Simulation summary

Ge(100)-(2×1):Cl with Cl–Ge–Ge–Cl dimers, surface Ge atom (bonded to Cl and 3 Ge; 2.0 Å below the surface's top heavy atom; one of 8 alike) by r2SCAN on r2SCAN+rVV10 geometries => Bader charge of Ge (ground state) 0.51 e, Bader charge of Ge (with the core hole, counting its charge) 0.24 e